Calculated properties

## splitting of the germanium model compound Ge(GeH$_3$)(OH)$_2$-GeH$_3$ at the Ge-Ge bond by the OH⁻ anion in water, 4 further explicit waters, etchant at 1 mol/L, associative path
ωB97M-V/SMD//B3LYP-D4 results
remark: this method missed its lab check; ωB97M-V's barriers for Ge and SiGe are far above those from measured etch rates
Δ‡G at 25 °C (greatest increase from the reactants or any preceding local minimum): 68.2 kJ mol⁻¹
log10 of the pseudo-first-order Eyring rate constant per bond in s⁻¹ at 25 °C and 1 mol/L etchant: 0.8
log k$_2$ (Eyring, per bond, k$_2$ in M⁻¹ s⁻¹, 25 °C, infinite dilution): 0.8

## aq. HO$_2$⁻ oxidation of Si(GeH$_3$)(OH)$_2$-GeH$_3$ (Si-Ge bond, cluster model for SiGe), 6 further explicit waters, etchant at 1 mol/L, multistep oxidation
ωB97M-V/SMD//B3LYP-D4 results
remark: this method missed its lab check; ωB97M-V's barriers for Ge and SiGe are far above those from measured etch rates
Δ‡G at 25 °C (greatest increase from the reactants or any preceding local minimum): 38.6 kJ mol⁻¹
log10 of the pseudo-first-order Eyring rate constant per bond in s⁻¹ at 25 °C and 1 mol/L etchant: 6.0
log k$_2$ (Eyring, per bond, k$_2$ in M⁻¹ s⁻¹, 25 °C, infinite dilution): 9.0

## aqueous cleavage of the Si-N bond of Si(OSi(OH)3)(OH)2-NHSiH3 (a cluster model of nitride with silica on it) by F⁻ with NH4⁺, 3 further explicit waters, etchant at 1 mol/L, its parts already together, associative path
ωB97M-V/C-PCM//B3LYP-D4 results
remark: this method missed its lab check; ωB97M-V's Si-N barriers are far below those from measured etch rates
Δ‡G at 25 °C (greatest increase from the reactants or any preceding local minimum): 35.6 kJ mol⁻¹
log10 of the Eyring rate constant per bond (s⁻¹) at 25 °C and 1 M preassociated etchant: 6.5

## H$_3$O⁺-assisted cleavage of the Si-Si bond in the silicon model cluster SiH(SiH$_3$)(OH)-SiH$_3$ by HF in water, 3 further explicit waters, etchant at 1 mol/L, its parts already together, associative path
ωB97M-V/C-PCM//B3LYP-D4 results
remark: this method missed its lab check
Δ‡G at 25 °C (greatest increase from the reactants or any preceding local minimum): 132.3 kJ mol⁻¹
log10 of the Eyring rate constant per bond (s⁻¹) at 25 °C and 1 M preassociated etchant: -10.4

## the aqueous cleavage of the Sn-O bond of SnF3-OSn(OH)3 (a cluster model of SnO2) by H3PO4, 3 further explicit waters, etchant at 1 mol/L, a path on which the metal first binds the new group
LC-ωPBE-D3(BJ)/SMD//B3LYP-D4 results
remark: this method missed its lab check; rough, as its top isn't a saddle; the metal has fewer neighbors than in many solids, so may react far more easily than its film; the metal may hold too few waters; ωB97M-V's barriers on metals are below measured ones; forms with a further bridge, which can be much lower, were left out
Δ‡G at 25 °C (greatest increase from the reactants or any preceding local minimum): 71.3 kJ mol⁻¹
log10 of the pseudo-first-order Eyring rate constant per bond in s⁻¹ at 25 °C and 1 mol/L etchant: 0.3

## H$_3$PO$_4$ attack on a Si(OSiH$_3$)(OH)$_2$-OSiH$_3$ cluster representing SiO$_2$ with Si–O bond rupture in aqueous medium, 6 further explicit waters, etchant at 1 mol/L, associative path
ωB97M-V/SMD//B3LYP-D4 results
remark: this method missed its lab check
Δ‡G at 25 °C (greatest increase from the reactants or any preceding local minimum): 71.6 kJ mol⁻¹
log10 of the pseudo-first-order Eyring rate constant per bond in s⁻¹ at 25 °C and 1 mol/L etchant: 0.3
log k$_2$ (Eyring, per bond, k$_2$ in M⁻¹ s⁻¹, 25 °C, infinite dilution): 0.3

## HF attack on a SiF$_3$-OSi(OH)$_3$ cluster representing SiO$_2$ with Si–O bond rupture in aqueous medium, 1 further explicit water, etchant at 1 mol/L, an alternative to the lowest path found, associative path
ωB97M-V/SMD//B3LYP-D4 results
remark: this method missed its lab check; a structure keeps a stray imaginary mode
Δ‡G at 25 °C (greatest increase from the reactants or any preceding local minimum): 43.9 kJ mol⁻¹

## aqueous cleavage of the Si-H bond of Si-H on the dimer of a nine-atom cage cut from Si(100) and capped with H (a cluster model of silicon) by water (helped by NH3), 3 further explicit waters, etchant at 1 mol/L, an alternative to the lowest path found, associative path
PBE0-D3(BJ)/SMD//B3LYP-D4 results
remark: this method missed its lab check
Δ‡G at 25 °C (greatest increase from the reactants or any preceding local minimum): 101.1 kJ mol⁻¹